Within r2SCAN, the (100) surface of YAuO [P4/nmm] (3.8 Å film) is found to have an ionization potential (IP) of 5.87 eV.